{"compound": "trigonal Y2ThRu3", "space_group": "P-3m1", "method": "r²SCAN", "volume-specific absorption cross-section σ_abs/V of a small sphere in H₂O (400–700 nm) [μm²/μm³]": 14, "volume-specific absorption cross-section σ_abs/V of a small sphere in H₂O (700–1350 nm) [μm²/μm³]": 6.8}
{"compound": "orthorhombic Sc2GaAs", "space_group": "Cmcm", "method": "r²SCAN", "volume-specific absorption cross-section σ_abs/V of a small sphere in H₂O (400–700 nm) [μm²/μm³]": 15, "volume-specific absorption cross-section σ_abs/V of a small sphere in H₂O (700–1350 nm) [μm²/μm³]": 5.7}
{"compound": "Li3Rh2Ga3", "space_group": "R3m", "method": "r²SCAN", "volume-specific absorption cross-section σ_abs/V of a small sphere in H₂O (400–700 nm) [μm²/μm³]": 28, "volume-specific absorption cross-section σ_abs/V of a small sphere in H₂O (700–1350 nm) [μm²/μm³]": 3.2}
{"compound": "hexagonal Mg3In3Sn", "space_group": "P63/m", "method": "r²SCAN", "volume-specific absorption cross-section σ_abs/V of a small sphere in H₂O (400–700 nm) [μm²/μm³]": 3.8, "volume-specific absorption cross-section σ_abs/V of a small sphere in H₂O (700–1350 nm) [μm²/μm³]": 1.0}
{"compound": "Cu2AsSeS2", "space_group": "Cmc21", "method": "r²SCAN", "volume-specific absorption cross-section σ_abs/V of a small sphere in H₂O (400–700 nm) [μm²/μm³]": 9.0, "volume-specific absorption cross-section σ_abs/V of a small sphere in H₂O (700–1350 nm) [μm²/μm³]": 9.6}
{"compound": "monoclinic Cs2Pd2ThTe4", "space_group": "C2/m", "method": "r²SCAN+rVV10", "volume-specific absorption cross-section σ_abs/V of a small sphere in H₂O (400–700 nm) [μm²/μm³]": 11, "volume-specific absorption cross-section σ_abs/V of a small sphere in H₂O (700–1350 nm) [μm²/μm³]": 5.2}
{"compound": "trigonal SrGa2Si2", "space_group": "P-3m1", "method": "r²SCAN", "volume-specific absorption cross-section σ_abs/V of a small sphere in H₂O (400–700 nm) [μm²/μm³]": 8.2, "volume-specific absorption cross-section σ_abs/V of a small sphere in H₂O (700–1350 nm) [μm²/μm³]": 2.6}
{"compound": "tetragonal La4Mg", "space_group": "I4/mmm", "method": "r²SCAN", "volume-specific absorption cross-section σ_abs/V of a small sphere in H₂O (400–700 nm) [μm²/μm³]": 16, "volume-specific absorption cross-section σ_abs/V of a small sphere in H₂O (700–1350 nm) [μm²/μm³]": 4.1}
{"compound": "La3Au9Sn2", "space_group": "Immm", "method": "r²SCAN", "volume-specific absorption cross-section σ_abs/V of a small sphere in H₂O (400–700 nm) [μm²/μm³]": 23, "volume-specific absorption cross-section σ_abs/V of a small sphere in H₂O (700–1350 nm) [μm²/μm³]": 4.3}
{"compound": "tetragonal Ti2NbGe2", "space_group": "P4/mbm", "method": "r²SCAN", "volume-specific absorption cross-section σ_abs/V of a small sphere in H₂O (400–700 nm) [μm²/μm³]": 14, "volume-specific absorption cross-section σ_abs/V of a small sphere in H₂O (700–1350 nm) [μm²/μm³]": 5.3}
{"compound": "monoclinic Y6PS5", "space_group": "C2/m", "method": "r²SCAN", "volume-specific absorption cross-section σ_abs/V of a small sphere in H₂O (400–700 nm) [μm²/μm³]": 51, "volume-specific absorption cross-section σ_abs/V of a small sphere in H₂O (700–1350 nm) [μm²/μm³]": 3.5}
{"compound": "tetragonal CoNi5Zn4", "space_group": "P4/mmm", "method": "r²SCAN", "volume-specific absorption cross-section σ_abs/V of a small sphere in H₂O (400–700 nm) [μm²/μm³]": 22, "volume-specific absorption cross-section σ_abs/V of a small sphere in H₂O (700–1350 nm) [μm²/μm³]": 4.1}